Hf2ZnN (space group P63/mmc) / r2SCAN / average Hf Bader charge: 1.56 e / average Zn Bader charge: -1.10 e / average N Bader charge: -2.02 e
Y2FePdC (yttrium iron palladium carbide) (space group P4/mmm, #123) / r2SCAN / average Y Bader charge: 1.73 e / average Fe Bader charge: 0.04 e / average Pd Bader charge: -1.62 e / average C Bader charge: -1.86 e
Sc3Mg2Pd (space group Cmmm) / r2SCAN / average Sc Bader charge: 1.20 e / average Mg Bader charge: -0.20 e / average Pd Bader charge: -3.20 e
Y3Ga5TiO14 (yttrium gallium titanium oxide) (space group P321, #150) / r2SCAN / average Y Bader charge: 2.30 e / average Ga Bader charge: 1.93 e / average Ti Bader charge: 2.35 e / average O Bader charge: -1.35 e
Sc3Ag2Ga intermetallic (space group P4/mmm, #123) / r2SCAN / average Sc Bader charge: 1.50 e / average Ag Bader charge: -1.50 e / average Ga Bader charge: -1.49 e
Sr2Mg3Ir2 intermetallic (space group C2/m, #12) / r2SCAN / average Sr Bader charge: 1.25 e / average Mg Bader charge: 1.27 e / average Ir Bader charge: -3.15 e
CuMgMn3O8 (space group C2/m) / r2SCAN+U / average Cu Bader charge: 1.28 e / average Mg Bader charge: 1.76 e / average Mn Bader charge: 1.98 e / average O Bader charge: -1.12 e
BaW2O6(TeO3) (space group Pnma, #62) / r2SCAN / average Ba Bader charge: 1.70 e / average W Bader charge: 3.10 e / average Te Bader charge: 2.45 e / average O Bader charge: -1.15 e
Pd8Bi2As (palladium bismuth arsenide) (space group C2/m, #12) / r2SCAN / average Pd Bader charge: -0.17 e / average Bi Bader charge: 0.58 e / average As Bader charge: 0.23 e
ZnVO3 (zinc vanadium oxide) (space group P-1, #2) / r2SCAN+U / average Zn Bader charge: 1.38 e / average V Bader charge: 2.14 e / average O Bader charge: -1.18 e
CsRb(SeH)2 (space group Pm, #6) / r2SCAN+rVV10 / average Cs Bader charge: 0.79 e / average Rb Bader charge: 0.82 e / average H Bader charge: -0.14 e / average Se Bader charge: -0.66 e
BaSr2Sn3O9 (barium strontium tin oxide) (space group C2, #5) / r2SCAN / average Ba Bader charge: 1.57 e / average Sr Bader charge: 1.63 e / average Sn Bader charge: 2.59 e / average O Bader charge: -1.40 e
ScTiNiCu (space group F-43m) / r2SCAN / average Sc Bader charge: 1.53 e / average Ti Bader charge: 1.25 e / average Ni Bader charge: -1.53 e / average Cu Bader charge: -1.24 e
MgHf2Co3 intermetallic (space group P4/mmm, #123) / r2SCAN / average Mg Bader charge: 1.55 e / average Hf Bader charge: 1.33 e / average Co Bader charge: -1.40 e
Hf2FeCo intermetallic (space group Fm-3m, #225) / r2SCAN / average Hf Bader charge: 1.33 e / average Fe Bader charge: -1.34 e / average Co Bader charge: -1.31 e
KCa2ReN4 (potassium calcium rhenium nitride) (space group Pmn21, #31) / r2SCAN / average K Bader charge: 0.79 e / average Ca Bader charge: 1.52 e / average Re Bader charge: 2.26 e / average N Bader charge: -1.52 e
Ti3NbO8 (space group Cmc21) / r2SCAN+U / average Ti Bader charge: 2.28 e / average Nb Bader charge: 2.86 e / average O Bader charge: -1.21 e
BiMnSnO6 (bismuth manganese tin oxide) (space group Pc, #7) / r2SCAN+U / average Bi Bader charge: 2.63 e / average Mn Bader charge: 1.92 e / average Sn Bader charge: 2.60 e / average O Bader charge: -1.19 e
CaVBr4 (calcium vanadium bromide) (space group C2/m, #12) / r2SCAN+U+rVV10 / average Ca Bader charge: 1.54 e / average V Bader charge: 1.35 e / average Br Bader charge: -0.72 e
Sr2CuZrS5 (strontium copper zirconium sulfide) (space group Cmc21, #36) / r2SCAN / average Sr Bader charge: 1.54 e / average Cu Bader charge: 0.58 e / average Zr Bader charge: 2.20 e / average S Bader charge: -1.17 e
ZrIrGa4 (space group Cmcm) / r2SCAN / average Zr Bader charge: 1.56 e / average Ir Bader charge: -1.61 e / average Ga Bader charge: 0.01 e
Ce2SeF4 (space group R-3m, #166) / r2SCAN+U / average Ce Bader charge: 2.24 e / average Se Bader charge: -1.27 e / average F Bader charge: -0.80 e
LiHgGaCl4 (lithium mercury gallium chloride) (space group C2/m, #12) / r2SCAN+rVV10 / average Li Bader charge: 0.91 e / average Hg Bader charge: 0.02 e / average Ga Bader charge: 1.67 e / average Cl Bader charge: -0.65 e
chromium vanadate (CrVO4) (space group P21, #4) / r2SCAN+U / average Cr Bader charge: 1.93 e / average V Bader charge: 2.37 e / average O Bader charge: -1.08 e
Sr2Ag2Sn3 intermetallic (space group C2/m, #12) / r2SCAN / average Sr Bader charge: 1.35 e / average Ag Bader charge: -0.62 e / average Sn Bader charge: -0.49 e
Zr6Si2P (space group P-62m, #189) / r2SCAN / average Zr Bader charge: 1.01 e / average Si Bader charge: -1.97 e / average P Bader charge: -2.12 e
Pd8In2S (palladium indium sulfide) (space group Immm, #71) / r2SCAN / average Pd Bader charge: -0.16 e / average In Bader charge: 0.83 e / average S Bader charge: -0.36 e
Cs2H3AsSeO8 (space group P-1, #2) / r2SCAN / average Cs Bader charge: 0.92 e / average H Bader charge: 0.65 e / average As Bader charge: 2.80 e / average Se Bader charge: 2.95 e / average O Bader charge: -1.19 e
Zr3Cu4Ge4 (zirconium copper germanide) (space group Immm, #71) / r2SCAN / average Zr Bader charge: 1.52 e / average Cu Bader charge: -0.26 e / average Ge Bader charge: -0.88 e
sodium disilicate (Na2Si2O5) (space group Pbcn, #60) / r2SCAN / average Na Bader charge: 0.88 e / average Si Bader charge: 3.33 e / average O Bader charge: -1.69 e
CrTi4Se8 (chromium titanium selenide) (space group C2/m, #12) / r2SCAN / average Cr Bader charge: 1.15 e / average Ti Bader charge: 1.66 e / average Se Bader charge: -0.97 e
Mg3Rh2Sn2 intermetallic (space group R-3m, #166) / r2SCAN / average Mg Bader charge: 1.56 e / average Rh Bader charge: -2.00 e / average Sn Bader charge: -0.34 e